diamond cubic silicon, Sr_Si, charge state +1, 1 unpaired electron, off-center Sr, free-carrier scattering neglected / r2SCAN + T-matrix and Boltzmann transport (remark: this method missed its lab check on dopants that give free carriers; leaves out scattering by the defect's spin or reorientation; rough, as its spin state depends on the k-points; rough, as an atom is too loosely held to be harmonic) / defect density required to reduce the lattice thermal conductivity by 10% at 300 K: 1.8e+18 per cm³ / defect density required to reduce the lattice thermal conductivity by 50% at 300 K: 2.7e+19 per cm³
bixbyite indium(III) oxide [Ia-3, no. 206], Co_In, In site (S6), charge +1, total moment 1 μB, without free-carrier scattering / HSE06 (partly with r2SCAN force constants) + T-matrix and Boltzmann transport (remark: the same calculation in r2SCAN missed its lab check on dopants that give free carriers; the defect's scattering is probably a little low; leaves out scattering by the defect's spin or reorientation; the change in the bonds probably reaches beyond the atoms calculated) / defect density required to reduce the lattice thermal conductivity by 10% at 300 K: 1.9e+20 per cm³
zinc-blende indium(III) phosphide [F-43m, no. 216], Ni_In, charge state -1, 2 unpaired electrons, free-carrier scattering neglected / PBEsol (partly with r2SCAN force constants) + T-matrix and Boltzmann transport (remark: the same calculation in r2SCAN missed its lab check on dopants that give free carriers; the defect's scattering is probably a little low; leaves out scattering by the defect's spin or reorientation; from a small supercell, whose images affect the defect strongly; sensitive to a small gap between the defect's levels) / defect density required to reduce the lattice thermal conductivity by 10% at 300 K: 1.2e+18 per cm³ / defect density required to reduce the lattice thermal conductivity by 50% at 300 K: 1.8e+19 per cm³
4H-SiC [P63mc], interstitial Ta, 4H polytype, charge +3, no free-carrier scattering, averaged over directions / r2SCAN + T-matrix and Boltzmann transport (remark: this method missed its lab check on dopants that give free carriers; the defect's scattering is probably a little low) / defect density required to reduce the lattice thermal conductivity by 10% at 300 K: 7.6e+17 per cm³ / defect density required to reduce the lattice thermal conductivity by 50% at 300 K: 1.7e+19 per cm³
zinc-blende gallium(III) phosphide [F-43m, no. 216], C_i, q = +1, S = 1/2, no scattering by free electrons or holes / r2SCAN + T-matrix and Boltzmann transport (remark: this method missed its lab check on dopants that give free carriers; the defect's scattering is probably a little low; leaves out scattering by the defect's spin or reorientation) / defect density required to reduce the lattice thermal conductivity by 10% at 300 K: 1.8e+18 per cm³ / defect density required to reduce the lattice thermal conductivity by 50% at 300 K: 3.4e+19 per cm³
cubic aluminum arsenide, Ta_Al, charge state +2, free-carrier scattering neglected / r2SCAN + T-matrix and Boltzmann transport (remark: this method missed its lab check on dopants that give free carriers; the defect's scattering is probably a little low) / defect density required to reduce the lattice thermal conductivity by 10% at 300 K: 1.4e+18 per cm³ / defect density required to reduce the lattice thermal conductivity by 50% at 300 K: 2.2e+19 per cm³
cubic zinc telluride (ZnTe) [F-43m, no. 216], F_Te, defect charge +1, F in a relaxed off-site position, scattering by free carriers excluded / HSE06 (partly with r2SCAN force constants) + T-matrix and Boltzmann transport (remark: the same calculation in r2SCAN missed its lab check on dopants that give free carriers; the defect's scattering is probably a little low) / defect density required to reduce the lattice thermal conductivity by 10% at 300 K: 3.6e+18 per cm³ / defect density required to reduce the lattice thermal conductivity by 50% at 300 K: 5.1e+19 per cm³